Computed values

Crystal, Symmetry, Case, Theory, Isotropic ¹³C hyperfine coupling constant [MHz], Dipolar ¹³C hyperfine coupling constant T (A∥ = a_iso + 2T) [MHz], Spin density integrated over the atom's Voronoi cell [electrons]
4H-SiC, "P6₃mc, hexagonal", "pair made of Sc at the Si position and a native C interstitial (Sc_Si–Cᵢ), 4H polytype, charge 0, spin 1/2, on the quasi-cubic site of Si, about Cs symmetry, nucleus: C with 3 Si at 1.81 to 1.83 Å and 1 Sc at 2.11 Å, 3.03 Å from the atom with the most spin", DD-PBE0 on HSE06 geometries, 5.38, 3.81, 0.036